Simulation summary

formula	case	theory	remark	ΔE_rxn (electronic) [eV]	free energy of reaction, ΔGr, at 200 °C and a partial pressure of 1 bar for each gas [eV]	free energy of reaction, ΔGr, at 300 °C and a partial pressure of 1 bar for each gas [eV]	free energy of reaction, ΔGr, at 400 °C and a partial pressure of 1 bar for each gas [eV]
reaction Cu(hfac)2(g) + chd(g) → Cu(s) + 2 Hhfac(g) + C6H6(g)	Hhfac: hexafluoroacetylacetone (enol), chd: 1,3-cyclohexadiene, hfac: hexafluoroacetylacetonate	optB88-vdW//rev-vdW-DF2	this method missed its lab check, putting depositions too far uphill	-1.08	-1.95	-2.11	-2.28